First-principles data

1. low-density amorphous InGaZnO₄ (mass density 4.75 g/cm³) containing an O_i defect, peroxide-type site, coordination in charge state 0: O_a (Zn 2.01 Å, In 2.25 Å), O_b (Ga 1.90 Å, In 2.27 Å): DD-PBE0 (remark: a learned potential made the glass; not checked against measurements, and a related check on crystals missed; a single hole may be bound too weakly; one site in one model; includes a lasting rearrangement of the glass; a lower form of another sort isn't counted) effective correlation energy U -0.75 eV